Simulation summary

OFR2 run on Sc5 Si3 (space group P6_3/mcm, hexagonal), tungsten incorporated on the scandium sublattice (W(Sc)) (15-fold site), sublattice concentration 1/30 finished: density of states within about 0.4 eV of the Fermi level = 0.640 states/eV per atom
rVV10 run on Al5 Co2 Cu2 Ir1 (space group C2/m, monoclinic), silicon incorporated on the aluminum sublattice (Si(Al)) (next to 3 Al, 3 Co, 3 Cu and 2 Ir), sublattice concentration 1/15 finished: density of states within about 0.4 eV of the Fermi level = 0.442 states/eV per atom
MS-PBEl run on B2 CoGa (space group Pm-3m, cubic) (remark: doubtful: a missing or small moment may come from starting with too little spin, or none) finished: density of states within about 0.4 eV of the Fermi level = 0.580 states/eV per atom
DFT-PBEsol run on As3 Sc8 Se4 (space group C2/m, monoclinic), tin incorporated on the arsenic sublattice (Sn(As)) (site 2 of 2), sublattice concentration 1/6 finished: density of states within about 0.4 eV of the Fermi level = 0.464 states/eV per atom
MN15-L run on Cr4 Ga1 Nb1 (space group F-43m, cubic) finished: density of states within about 0.4 eV of the Fermi level = 0.587 states/eV per atom
DFT-PBEsol run on Au1 Cu5 Ga2 (space group I4/mmm, tetragonal), neutral copper antisite on the gallium site (Cu(Ga)), 32 atoms/cell finished: density of states within about 0.4 eV of the Fermi level = 0.308 states/eV per atom
DFT-HSE06 run on C1 Sb2 Sc2 Y2 (space group I4/mmm, tetragonal) finished: density of states within about 0.4 eV of the Fermi level = 0.626 states/eV per atom
DFT (LDA) run on In12Se15S (space group R3m) finished: density of states within about 0.4 eV of the Fermi level = 0.182 states/eV per atom
SOGGA run on B4 Co4 Fe1 Ni3 (space group Amm2, orthorhombic) (remark: doubtful) finished: density of states within about 0.4 eV of the Fermi level = 0.890 states/eV per atom, spin polarisation near the Fermi level = -18.99 %, largest spin moment on one atom = 1.988 μB
r²SCAN+SOC run on Sr2CaAu (space group Pnma) finished: density of states within about 0.4 eV of the Fermi level = 0.852 states/eV per atom
rSCAN run on As3 Ti4 (space group I-43d, cubic), neutral native arsenic interstitial (As(i)), 28 atoms/cell finished: density of states within about 0.4 eV of the Fermi level = 0.707 states/eV per atom
optB86b-vdW run on 4Hb-TaSe2 (space group P63/mmc), V substituting for Ta (site 2 of 2), 25% V finished: density of states within about 0.4 eV of the Fermi level = 0.522 states/eV per atom, largest spin moment on one atom = 0.789 μB